Simulation summary

zinc-blende GaAs (space group F-43m), B on Ga's site next to Ga on As's site, charge -1, spin 1/2, about Cs symmetry by r²SCAN on HSE06 geometries => net spin magnetization summed over all As sites 0.41 electrons, net spin magnetization summed over all B sites 0.00 electrons, net spin magnetization summed over all Ga sites 0.60 electrons
clean α-quartz SiO$_{2}$(0001) terminated with Si–O–Si bridges, reaction GaMe3 → GaMe2* + Me* (dissociative adsorption), cell area 1.44 nm² by HSE06-D3(BJ)//r²SCAN+rVV10 with a ωB97M-V cluster correction (remark: not checked against measurements) => adsorption energy prior to reaction (negative values indicate binding) -0.58 eV
TaC (space group Fm-3m), cleavage on the (111) plane, cut between atomic planes 1.29 Å apart, with C outermost on one side and Ta on the other by RPBE on rescaled r²SCAN geometries (remark: not checked against measurements; may be of another magnetic state) => unrelaxed cleavage energy (total for both faces) 8.98 J m-2, ideal cleavage strength (rigid separation, estimated at the opening where the r2SCAN stress peaks) 63.7 GPa
Sc/V co-substituted Pca2₁ HfO$_{2}$ (Sc on 9.38% of cation sites, V on 9.38% of cation sites), unstressed, one Hf$_{26}$Sc$_{3}$V$_{3}$O$_{64}$ SQS, +P to −P along the lowest unconstrained path located, 32 f.u. switched by DFT-LDA (remark: not checked against measurements) => polarization switching barrier 30.1 meV per formula unit
ordered Hf$_{0.5}$Zr$_{0.5}$O$_{2}$ (space group Pc, #7), Au substituting for Hf, polar orthorhombic phase, Hf and Zr in alternate (001) planes, charge -2, spin 1/2, about C1 symmetry, nucleus: O with 1 Zr at 2.07 Å, 1 Hf at 2.08 Å and 1 Au at 2.09 Å, 2.09 Å from the atom with the most spin by r²SCAN on HSE06 geometries (remark: in a test radical the isotropic part was over 25% off the all-electron value) => isotropic part of the ¹⁷O hyperfine tensor -67.2 MHz, electron–nuclear dipolar coupling constant T for ¹⁷O (A∥ = A$_{iso}$ + 2T) -17.4 MHz
amorphous In-Ga mixed oxide with a molar In-to-Ga ratio of 2:1, O atom (bonded to 4 In; 3.74 Å from the defect) at interstitial H (charge +1; as a hydroxyl; nearest metals Ga at 2.4 Å, Ga at 2.4 Å, Ga at 2.4 Å, In at 2.8 Å and In at 2.9 Å) by LAK on r²SCAN geometries (remark: such values missed their lab check; a learned potential made the glass) => C_Q (e²qQ/h) of ¹⁷O -1.54 MHz
hexagonal GaN, defect pair of Ca substituting for Ga and F substituting for N, charge 0, spin 1/2, about C1 symmetry, nucleus: Ca with 1 F at 2.18 Å and 3 N at 2.21 to 2.24 Å, part of the defect, 3.12 Å from the atom with the most spin by hybrid DFT (HSE06) (remark: this charge is never the stable one) => quadrupole coupling constant e²qQ/h of ⁴³Ca -1.87 MHz, quadrupole asymmetry parameter 0.84, spin-up minus spin-down electron count in the atom's Voronoi cell 0.078 electrons, spin-up minus spin-down s occupation in the atom's PAW sphere 0.012 electrons, l = 1 component of the spin population in the atom's PAW sphere 0.005 electrons, atomic d spin population ρ$_{d}$ (PAW sphere) 0.018 electrons
bare, unpassivated (0001) surface of the α polymorph of Al$_{2}$O$_{3}$, Cl atom (bonded to Al of the surface) of intact adsorbed SnCl4, adsorption density 0.73 nm⁻² by PBEsol ΔSCF on r²SCAN+rVV10 geometries (remark: not checked against measurements; partly dissociated, with a bond stretched by over 18%; at best metastable, as a reacted form is lower) => Cl 2p3/2 core-electron binding energy shift (ΔCEBE) relative to Cl bound to Sn in an isolated SnCl$_{4}$ molecule -2.43 eV
amorphous In-Zn mixed oxide with a molar In-to-Zn ratio of 1:3, O atom (bonded to 2 In and 2 Zn; 3.24 Å from the defect) at an O vacancy holding one H (charge +1; as H on metal; the missing O was bonded to 3 In and 1 Zn; nearest metals In at 2.0 Å, In at 2.3 Å, Zn at 2.6 Å, In at 2.7 Å and In at 3.6 Å) by HSE06 on r²SCAN geometries (remark: such values missed their lab check; a learned potential made the glass) => C_Q (e²qQ/h) of ¹⁷O -2.21 MHz
sinoite (N$_{2}$OSi$_{2}$), interstitial Fe ($\mathrm{Fe_{i}}$) diffusion, path: the lowest for long-range travel along one line, charge +2 by DFT (PBEsol) (remark: the supercell may bias an open shell's anisotropy; not checked against measurements) => biaxial strain sensitivity of the activation energy for migration, (001) plane, tension positive -147 meV/%, strain derivative of the migration barrier for uniaxial stress along [100] (tensile strain positive) 12 meV/%
clean Mo(110) surface after addition of 7.2 Cl/nm², recoil ejection of Cl from the surface, chlorine at the very top of the slab, attached through 3 Cl–Mo bonds, recoiling perpendicularly outward, 0 K, 0.84 nm² cell by DFT (r2SCAN) => average Cl-Mo bond length to the surface before the kick 2.57 Å, net Bader charge of the kicked chlorine atom prior to recoil -0.57 e, mean Bader charge ⟨q_Mo⟩ of its bonding partners before the recoil 0.26 e
clean In$_{0.5}$Ga$_{0.5}$As(110) surface, etch step *GaCl + HCl(g) → *GaCl-Cl + H (on 1 As), where Cl is shared with In (HCl splitting its H-Cl bond; once the site has reacted with 1 HCl), cell area 1.46 nm² by r²SCAN+rVV10 (remark: not checked against measurements; the alloy is an ordered stand-in) => pre-reaction adsorption energy (negative = favorable) -0.81 eV, reaction energy from separated reactants to product -0.41 eV
aqueous etch step in which water breaks the Si-H bond of Si(SiH$_{3}$)$_{2}$(OH)-H (cluster model for silicon) with the aid of H$_{3}$PO$_{4}$, extra explicit waters: 3, etchant: 1 M, mechanism: associative by B3LYP-D4/C-PCM (remark: this method missed its lab check) => ΔG(lower → upper point) at T = 25 °C using the barrier-determining pair from ωB97M-V 112.7 kJ mol⁻¹
Fe (space group Im-3m), in shear on (112) along [11-1], other stresses relaxed by DFT (r2SCAN) (remark: functionals differ widely for this metal) => τ$_{true}$(γ = 21%) 10.8 GPa
the gas-phase ligand exchange Cu(acac)2 + SiCl4 → Cu(acac)Cl + SiCl3OC(CH3)(CHC(CH3)(O)), acac: acetylacetonate by ωB97X-D3(BJ) => r(Cu–O) of the reacting bond in the first reactant 1.92 Å, Mayer's bond order for the reacting copper-oxygen bond in the first-listed reactant 1.16, Hirshfeld charge of Cu in the first reactant 0.65 e, Si–Cl interatomic distance for the bond undergoing reaction in the second reactant 2.02 Å, Mayer bond order in reactant 2 of the Si–Cl bond involved in the reaction 1.25, q$_{Hirshfeld}$(Si) in reactant 2 0.34 e
gaseous SiH(NiPr2), name: (diisopropylamido)hydridosilicon by binary-encounter-Bethe (BEB) theory on G0W0 levels//ωB97X-D3(BJ) (remark: this method missed its lab check) => maximum total EI cross section 24.0 Å²
gas-phase dissociative ionization e⁻ + Hf(SiCl3)(NMe2)3 → Hf(NMe2)3 + SiCl3⁺ + 2 e⁻ by r²SCAN-D4//ωB97X-D3(BJ) (remark: not checked against measurements) => 0 K thermochemical threshold energy 11.31 eV
amorphous In-Ga mixed oxide with a molar In-to-Ga ratio of 3:1, O atom (bonded to 3 In; 3.77 Å from the defect) at an O vacancy holding one H (charge -1; as H on metal; the missing O was bonded to 3 In and 1 Ga; nearest metals In at 2.1 Å, In at 2.2 Å, Ga at 2.5 Å, In at 2.7 Å and In at 3.6 Å) by LAK on r²SCAN geometries (remark: such values missed their lab check; a learned potential made the glass; it may ionize in a larger cell; metals trap two of the electrons, and in HSE06 such forms are almost never as stable as charge +1) => C_Q (e²qQ/h) of ¹⁷O 3.79 MHz
baddeleyite (O$_{2}$Zr), defect pair of Sc substituting for Zr and Y substituting for Zr, q = -1, S = 1/2, approximately C1 symmetry by PBEsol on HSE06 geometries (remark: this charge is never the stable one) => net spin magnetization summed over all O sites 1.05 electrons, net spin magnetization summed over all Sc sites -0.01 electrons, net spin magnetization summed over all Y sites -0.01 electrons, net spin magnetization summed over all Zr sites -0.03 electrons
Te-substituted In$_{2}$O$_{3}$ (Ia-3, 3.12% of In atoms replaced, dopant density 9.5×10²⁰ cm⁻³), neutral dopants periodically arranged on sites of symmetry 3 with 6-fold oxygen coordination, undoped lattice constants from r2SCAN, SOC omitted by LAK on r²SCAN geometries (remark: not checked against measurements; another form is close in energy, and other methods may prefer it) => calculated average energy of the dopant-induced band in the gap above E$_{v}$ 1.11 eV, calculated lowest energy of the dopant-induced band in the gap, referenced to the top of the valence band 0.86 eV, calculated upper limit of the impurity-induced band of gap states above the valence band maximum (VBM) 1.16 eV, occupied fraction of the impurity-derived gap states 100 %, percentage tellurium character of the dopant-induced band in the gap 24 %, degree of localisation of the in-gap impurity band on the atoms neighbouring Te 57 %
AlP (F-43m) with 6.25% of the Al atoms replaced by C (1.5×10²¹ cm⁻³), without spin-orbit coupling, periodic arrangement of neutral dopant atoms, undoped bulk r2SCAN cell dimensions by HSE06 on r²SCAN geometries (remark: not checked against measurements; one dopant per cell can't show mixed charge states) => host-band free-carrier count per dopant 0.00
interstitial Ga near the interface of a-SiO$_{2}$ on a-InGaZnO$_{4}$ (interface model 2), 7.0 Å into the amorphous InGaZnO4 from interface 2, bonded to 4 O at charge +3 by TASK (remark: one site in one model; shallow levels aren't counted; includes a wider rearrangement of the stack; the defect moves or rebonds away from this site) => most stable charge state over the full E$_{F}$ range of the a-InGaZnO$_{4}$ bandgap 3 e
a free-standing (001) film of 6 cation layers cut from polar orthorhombic (Pca21) ZrO2, polar axis c, 1×2 cell, with 2 × (OH⁻ added on the positive face and H⁺ added on the negative face), doped with 1 Al for Zr and 1 F for O per 53 Å² cell, dopants in the outermost cation layer at the polarization's negative face by r²SCAN on r²SCAN+rVV10 geometries (remark: not checked against measurements) => ΔE$_{sol}$ per Al dopant, α-Al2O3 + HF → m-ZrO$_{2}$ + H$_{2}$O -1.386 eV per Al
rhombohedral Sb2Te3 (space group R-3m), Li on Sb's site by DD-RSH-CAM + a hydrogenic model with r²SCAN's band mass (remark: an unsure finite-size correction; spin-orbit coupling matters here, and is left out; this method missed its lab check) => trap level E$_{t}$ − E$_{v}$ (-1/0) 0.00 eV, trap depth E$_{c}$ − E$_{t}$ (-1/0) 0.28 eV, trap level E$_{t}$ − E$_{v}$ (-2/-1) 0.00 eV, trap depth E$_{c}$ − E$_{t}$ (-2/-1) 0.28 eV